Simulation summary

formula; system; theory; remark; harmonic wavenumber (intensity-weighted mean) [cm-1]
α-cristobalite SiO2(101) slab bearing 4.9 single silanols (≡Si-OH) per square nanometer of surface; "band of the C-C stretch of CH3 bonded to C (mixed with the skeletal bend at C bonded to three C and Hf; 2 modes per cell) at the reacting site after the step O-H* + Hf(MeCp)2Me(OMe) → O-Hf(MeCp)2Me* + MeOH, slab model with a cell area of 1.6 nm²"; rev-vdW-DF2; "such values missed their lab check in r2SCAN+rVV10; the product may have lower forms"; 627